Calculated properties

Task: estimate the r²SCAN on HSE06 geometries result for the Li-S pair (Li_Al–S_N) in wurtzite AlN (charge 0, spin 1/2, about Cs symmetry, nucleus: Al with 4 N at 1.89 to 1.90 Å, 1.89 Å from the atom with the most spin).
Answer: quadrupole coupling constant CQ(²⁷Al) 3.51 MHz and N↑ − N↓ in the atom's Voronoi cell -0.006 electrons

Q: What does PBEsol on HSE06 geometries give for Al on Ge's site next to N on Ge's site in diamond-cubic Ge (Fd-3m) (at the measured lattice, charge -1, spin 1/2, about Cs symmetry, nucleus: Al with 1 N at 1.90 Å and 3 Ge at 2.49 to 2.54 Å, part of the defect, 3.61 Å from the atom with the most spin) (remark: this charge is never the stable one)?
A: The quadrupole coupling constant CQ(²⁷Al) is -6.43 MHz and the N↑ − N↓ in the atom's Voronoi cell is 0.014 electrons.

Task: estimate the PBEsol on HSE06 geometries result for the Mg-N pair (Mg_Al–N_O) in alpha-Al2O3 (charge -1, spin 1/2, about C1 symmetry, nucleus: Al with 1 N at 1.88 Å and 5 O at 1.88 to 1.97 Å, 1.88 Å from the atom with the most spin).
Answer: quadrupole coupling constant CQ(²⁷Al) -5.87 MHz and N↑ − N↓ in the atom's Voronoi cell 0.003 electrons

Task: estimate the DD-PBE0 on HSE06 geometries result for Al on Hf's site next to Ga on Hf's site in HfZrO4 (Pc) (polar orthorhombic phase, Hf and Zr in alternate (001) planes, charge -1, spin 1/2, about C1 symmetry, nucleus: Al with 6 O at 1.85 to 2.04 Å, part of the defect, 1.85 Å from the atom with the most spin) (remark: this charge is never the stable one).
Answer: quadrupole coupling constant CQ(²⁷Al) -6.19 MHz and N↑ − N↓ in the atom's Voronoi cell -0.009 electrons

Task: estimate the r²SCAN on HSE06 geometries result for the Al-Li pair (Al_Si–Li_i) in alpha-quartz SiO2 (charge -1, spin 1/2, about C1 symmetry, nucleus: Al with 4 O at 1.70 to 1.76 Å and 1 Li at 2.56 Å, part of the defect, 5.06 Å from the atom with the most spin) (remark: this charge is never the stable one; the sign means little, as η is near 1).
Answer: quadrupole coupling constant CQ(²⁷Al) 7.42 MHz

Task: estimate the PBEsol on HSE06 geometries result for Al on Si's site next to B on Si's site in 3C-SiC (F-43m) (3C polytype, charge -1, spin 1/2, about Cs symmetry, nucleus: Al with 4 C at 1.96 to 2.12 Å, part of the defect, 2.12 Å from the atom with the most spin).
Answer: quadrupole coupling constant CQ(²⁷Al) 10.1 MHz and N↑ − N↓ in the atom's Voronoi cell 0.050 electrons